formula & system & theory & remark & charge on the P atom from Hirshfeld population analysis (HPA) [e] & spin population (Hirshfeld) of the phosphorus atom \\
\hline
gaseous P(NH2)(OtBu)2⁻ & doublet, in loosely held pieces, anion of: aminobis(tert-butoxy)phosphine & ωB97X-D3(BJ) & the ion is at best metastable & 0.12 & 0.00 \\